{"formula": "α-cristobalite SiO2(101) with 4.9 Q³ silanols/nm²", "case": "C atom (in C9H22O4V; bonded to H, O and 2 C; one of 3 alike) of the adsorbed product of the step O-H* + VO(OiPr)3 → O-V(OH)(OiPr)3*, adsorbate coverage of 0.61 per nm²", "xc": "r²SCAN ΔSCF on r²SCAN+rVV10 geometries", "remark": "not checked against measurements; the product may have lower forms", "core-level C 1s binding-energy shift (relative to C bonded to H, O and 2 C in gaseous VO(OiPr)3) [eV]": 0.02, "initial-state part of the C 1s shift (relative to C bonded to H, O and 2 C in gaseous VO(OiPr)3) [eV]": 0.70, "final-state (screening) part of the C 1s shift (relative to C bonded to H, O and 2 C in gaseous VO(OiPr)3) [eV]": -0.68}